DFT results

| Crystal | System | Theory | Remark | Anharmonic wavenumber (Morse estimate) [cm-1] |
|---|---|---|---|---|
| β-Si3N4(0001) surface terminated with 6.0 NH2 and 6.0 NH per nm² | band of the free N-H stretch of hydrogen-bonded NH2 bonded to Hf and Si (one mode per cell) at the reacting site after the step N-H* + Hf(OMe)4 → N-Hf(OMe)3* + MeOH, 1.5 nm² surface cell | r²SCAN+rVV10 | such values missed their lab check in r2SCAN+rVV10; the product may have lower forms; rough for a hydrogen-bonded group | 3333 |
| α-cristobalite SiO2(101) surface with 4.9 single silanol groups per nm² | band of the O-H stretch of weakly hydrogen-bonded OH bonded to Hf and Si (one mode per cell) at the reacting site after the step Hf-O-H* + ZrCl4 → Hf-O-ZrCl3* + HCl (earlier: HfCl4 binds at O-H and loses Cl as HCl, then H2O replaces the grafted group's Cl with OH, releasing HCl (three times)), 1.6 nm² surface cell | r²SCAN+rVV10 | such values missed their lab check in r2SCAN+rVV10; the product may have lower forms; rough for a hydrogen-bonded group | 3348 |
| AlN(10-10) with NH2 and H coadsorbed one per site on all first-layer Al and N atoms respectively | band of the symmetric N-H stretch of weakly hydrogen-bonded NH2 bonded to Al (6 modes per cell), 0.9 nm² surface cell | r²SCAN+rVV10 | rough for a hydrogen-bonded group | 3274 |
| hydroxylated α-Al2O3(0001) with a bridging OH density of 15.3 nm⁻² | band of the O-H stretch of hydrogen-bonded OH bonded to two Al (one mode per cell) at the reacting site before the step O-H* + SiMe3Cl → O-SiMe3* + HCl, 1.4 nm² surface cell | r²SCAN+rVV10 | such values missed their lab check in r2SCAN+rVV10; rough for a hydrogen-bonded group | 3375 |
| hydroxylated monoclinic HfO2(-111) slab carrying 2.3 bridging and 2.3 terminal OH groups per square nanometer | band of the O-H stretch of hydrogen-bonded OH bonded to two Hf (the highest in wavenumber of 3 such; one mode per cell) at the reacting site after the step (O)2HfCl2* + H2O → (O)2HfCl(OH)* + HCl (earlier: HfCl4 binds at O-H and loses Cl as HCl, then the grafted group loses Cl as HCl to another O-H), 1.3 nm² surface cell | r²SCAN+rVV10 | such values missed their lab check in r2SCAN+rVV10; the product may have lower forms; rough for a hydrogen-bonded group | 3435 |